{"compound": "clean (110) surface of RuO2", "system": "etch step *OH + *OH → *O + H2O(g) (H2O forming from OH and a neighbouring OH; once the site has reacted with 2 HBr), 1.18 nm^2 surface supercell", "method": "r2SCAN+rVV10", "remark": "r2SCAN+rVV10's magnetism here may be an artefact", "net Bader charge on the reacting H atom at the saddle point [e]": 0.62}
{"compound": "Ni2Si", "space_group": "Pnma", "system": "Pt migration by the interstitial mechanism, axes b < a < c", "method": "RPBE on r2SCAN geometries", "remark": "not checked against measurements; the whole cell distorts, so it may depend on the cell's size", "migration energy along [010] [eV]": 1.19, "barrier to migration parallel to the (100) plane [eV]": 1.25, "migration energy for three-dimensional diffusion [eV]": 1.39, "highest saddle-point energy along the Pt diffusion path relative to bulk Pt [eV]": 3.84}